According to PBEsol+DMFT, CrP8Ti in No. 5 has a largest lasting moment of a d shell in the paramagnet of 0.686 μB, a largest instantaneous moment of a d shell of 2.004 μB and a mass enhancement of the quasiparticles of 1.503.
According to HSE06, Sc6In2CN in P4/mmm has a density of states within about 0.2 eV of the Fermi level of 0.285 states/eV per atom.
At the GW (G₀W₀@r²SCAN) level, AlCdGaSSe2Te in No. 1 shows a calculated band gap of 2.72 eV.
At the PBEsol level, As2CeCoNi in No. 129 shows a lattice constant a of 4.128 Å, a lattice constant c of 9.189 Å, a density of 8.643 g/cm³ and a mean distance to the nearest neighbour of 2.485 Å.
At the MACE-MPA-0 (machine-learned potential) level, AuNi3Sn2 in No. 156 shows a shear modulus (Hill average) of 42.10 GPa, a Young's modulus (Hill average) of 111.4 GPa, a highest zone-centre vibration of the computed cell of 249.8 cm⁻¹, an energy relative to the P6/mmm order with 67% unlike pairs of -37.19 meV/atom, a Poisson's ratio (Hill average) of 0.323 and a longitudinal speed of sound in a polycrystal of 4.019 km/s.
At the r2SCAN level, ScNi2Pt2Au in Imm2 shows a density of states within about 0.2 eV of the Fermi level of 0.715 states/eV per atom.
According to PBEsol+DMFT, Au4Cu3Mn2 in No. 12 has a largest lasting moment of a d shell in the paramagnet of 3.822 μB and a largest instantaneous moment of a d shell of 3.913 μB.
According to MACE-MPA-0 (machine-learned potential), N4Ru3Zr in No. 65 has a volume of 10.5 Å³/atom.